{"formula": "adlayer of CHC on the Si-terminated (111) surface of CoSi2", "case": "1.12 nm² cell", "xc": "rev-vdW-DF2", "remark": "not checked against measurements", "average formation energy per adsorbate at a coverage of 0.9 nm⁻², relative to gas-phase CH4 and H2 [eV]": 3.26, "average formation energy per adsorbate at a coverage of 2.7 nm⁻², relative to gas-phase CH4 and H2 [eV]": 3.27, "average formation energy per adsorbate at a coverage of 3.6 nm⁻², relative to gas-phase CH4 and H2 [eV]": 3.29, "average formation energy per adsorbate at a coverage of 4.5 nm⁻², relative to gas-phase CH4 and H2 [eV]": 3.39, "average formation energy per adsorbate at a coverage of 5.4 nm⁻², relative to gas-phase CH4 and H2 [eV]": 3.51, "average formation energy per adsorbate at a coverage of 6.3 nm⁻², relative to gas-phase CH4 and H2 [eV]": 3.57}
{"formula": "Be-doped GaAs (F-43m, 8.1×10²⁰ cm⁻³, 3.7% of Ga sites substituted)", "case": "periodic array of neutral dopants, at the undoped r2SCAN lattice, no spin-orbit coupling", "xc": "r2SCAN", "remark": "not checked against measurements", "EV − EF (undoped host with the same number of holes in jellium) [eV]": 0.251}
{"formula": "gaseous Te2⁻", "case": "doublet, anion of: ditellurium", "xc": "ωB97X-D3(BJ)", "Hirshfeld atomic charge of each Te [e]": -0.50, "Hirshfeld spin population per Te atom": 0.50}
{"formula": "an O vacancy with added H near the interface of amorphous Al2O3 on amorphous InGa3Zn2O8", "case": "4.9 Å into the amorphous InGa3Zn2O8 from interface 1", "xc": "r2SCAN", "remark": "one site in one model; one charge is only metastable; the glass itself may hold the carrier; the passivant doesn't stay bonded at the defect; includes a wider rearrangement of the stack; its depth differs with its charge; the same calculation in HSE06 missed its lab check", "+3/+2 CTL referenced to the VBM of amorphous InGa3Zn2O8 [eV]": 2.29, "+3/+1 CTL referenced to the VBM of amorphous InGa3Zn2O8 [eV]": 1.86}
{"formula": "substitutional Ir impurity at a lattice site 4.4 Å beneath the (110) surface of W", "xc": "r2SCAN+rVV10 on rescaled rev-vdW-DF2 geometries", "remark": "the same calculation in rev-vdW-DF2 missed its lab check on pure metals", "substitution energy E_sub (Ir on the W site, elemental solid reference states) [eV]": 0.77}
{"formula": "SiH3Cl adsorbate on a fluorinated α-Al2O3(0001) slab, 15.3 bridging F atoms/nm²", "case": "coverage 0.73 per nm², intact", "xc": "r2SCAN+rVV10", "minimum nonbonded Cl(ads)···Al(surf) distance [angstrom]": 3.81, "largest adsorption-induced change in Si-Cl bond length [angstrom]": 0.005, "largest adsorption-induced change in Si-H bond length [angstrom]": 0.001}
{"formula": "gas-phase ion-pair formation e⁻ + RhCp(CO)(NMe3) → RhCp(CO)⁻ + NMe3⁺ + e⁻", "xc": "r2SCAN-D4//ωB97X-D3(BJ)", "remark": "not checked against measurements", "reaction threshold energy from thermochemistry at 0 K [eV]": 7.32}
{"formula": "loss of H⁺ from [TiO(H2O)5]²⁺ to form [Ti(OH)3(H2O)3]⁺ in aqueous solution", "xc": "r2SCAN-D4/SMD//B3LYP-D4 with no outer waters and a literature proton hydration energy", "remark": "the same calculation in ωB97M-V/SMD missed its lab check; the method's mean absolute error on like measurements is 4.0 log units", "ionisation constant pKa at 25 °C": -6.2}
{"formula": "interstitial-type O defect near the boundary of non-crystalline HfO2 on non-crystalline InGaZn4O7", "case": "1.2 Å into the amorphous HfO2 from interface 1, bonded to 2 O at charge +2, bonded to 2 Hf + 1 Zn at charge -2, Fermi level at the VBM of amorphous InGaZn4O7, against O2 molecules", "xc": "HSE06", "remark": "one site in one model; the defect moves or rebonds away from this site; not checked against measurements", "defect formation energy E_f for q = 0 [eV]": 0.48, "defect formation energy E_f for q = -1 [eV]": 2.67}
{"formula": "the gas-phase dissociation Ru(EtCp)Et(CO)⁺ → RuEt(CO)⁺ (rearranged) + EtCp", "xc": "ωB97M-V//ωB97X-D3(BJ)", "remark": "not checked against measurements; a ground state's spin is unsure", "ΔE_diss(0 K) [eV]": 4.15}
{"formula": "SiCl4 adsorbed on a clean amorphous InGaZnO4 surface", "case": "coverage 0.86 per nm², intact", "xc": "r2SCAN+rVV10", "remark": "one small patch, and a learned potential made the glass; at best metastable, as a reacted form is lower in r2SCAN+rVV10", "E_def,surf [eV]": 0.72, "molecular deformation energy on adsorption [eV]": 2.00, "interaction energy between the distorted adsorbate and distorted surface [eV]": -4.09, "nonlocal dispersion contribution to the adsorption energy [eV]": -0.54, "change in zero-point vibrational energy on adsorption [eV]": 0.02, "highest harmonic wavenumber of the adsorbate [cm^-1]": 695}
{"formula": "gaseous SiH2I2", "case": "10 Pa in 100 Pa of N2", "xc": "unimolecular rate theory on ωB97M-V//PBE0-D3(BJ)", "remark": "this method missed its lab check on main-group rates", "log₁₀ of the overall single-step unimolecular decomposition rate (s⁻¹) at 100 °C": -20.1, "log₁₀ of the overall single-step unimolecular decomposition rate (s⁻¹) at 200 °C": -13.2, "log₁₀ of the overall single-step unimolecular decomposition rate (s⁻¹) at 300 °C": -8.7, "log₁₀ of the overall single-step unimolecular decomposition rate (s⁻¹) at 400 °C": -5.7, "thermal decomposition temperature, defined by k = 0.01 s⁻¹ for total one-step unimolecular decomposition [°C]": 585}
{"formula": "single Co adatom on Cu(100) with 0.25 ML Al substituted into the top layer", "xc": "transition-state theory on PBEsol with r2SCAN+rVV10's prefactor", "remark": "not checked against measurements; the added element's arrangement is assumed", "single-path hopping rate in the most favorable direction at 25 °C [s⁻¹]": 0.18, "single-path hopping rate in the most favorable direction at 100 °C [s⁻¹]": 86, "single-path hopping rate in the most favorable direction at 250 °C [s⁻¹]": 99000, "single-path hopping rate in the most favorable direction at 400 °C [s⁻¹]": 4.9e+06}
{"formula": "Rh5 cluster adsorbed on monolayer MoTe2", "case": "lowest form found, unreacted with the surface", "xc": "r2SCAN+rVV10", "remark": "this method missed its lab check; rests on an intact structure that is metastable against reacting with the surface", "energy required to break up into separate 3- and 2-atom clusters on the surface [eV]": 0.82}
{"formula": "a free-standing (111) film of 5 cation layers cut from polar orthorhombic (Pca21) Hf0.5Zr0.5O2", "case": "polar axis c, Hf and Zr in alternate planes, with 4 × (O replaced by 2 F) on each face per 45 Å² cell", "xc": "one-shot HSE06 on r2SCAN+rVV10 orbitals and geometries", "remark": "not checked against measurements; the k-mesh can miss a band edge", "bulk-referenced electron affinity (positive polarization face) [eV]": 3.63, "electron affinity from the bulk CBM at the negative polar surface [eV]": 4.32}
{"formula": "p(2×2) asymmetric-dimer reconstruction of clean Si(100)", "case": "reacted ZnMe2 (split into CH3Zn (on Si) and CH3 (on Si)), coverage 0.85 per nm²", "xc": "r2SCAN on r2SCAN+rVV10 geometries", "remark": "other products may be lower", "ΔVL on adsorption with respect to the adsorbate-free substrate [eV]": -0.39}